{"formula": "Si2CN4", "sg": "Aea2", "case": "H on N's site, on the 8b site with 1 C neighbours at a mean 1.21 Å", "xc": "DD-RSH-CAM", "minimum H–Si interatomic distance in charge state -3 [angstrom]": 1.47, "magnitude of the H displacement from its lattice site for defect charge -3 [angstrom]": 0.96, "minimum H–Si interatomic distance in charge state -4 [angstrom]": 1.49, "magnitude of the H displacement from its lattice site for defect charge -4 [angstrom]": 0.94}